Simulation summary

[r²SCAN] Mg2RhAl in P4mm, no. 99: reflectivity (450 nm) = 60 %, reflectivity (550 nm) = 58 %, reflectivity (633 nm) = 54 %, reflectivity (650 nm) = 55 %